DFT results

wurtzite gallium nitride, complex formed by a N vacancy defect and Fe on the Ga site, charge +2, spin 2, about Cs symmetry, nucleus: Ga with 4 N at 1.94 to 1.97 Å, 3.03 Å from the atom with the most spin, mean of 2 alike by HSE06 (remark: the isotropic part lacks core polarization) -> A<sub>iso</sub>(⁶⁹Ga) 8.64 MHz, ⁶⁹Ga anisotropic hyperfine parameter b (A∥ = a + 2b) 1.08 MHz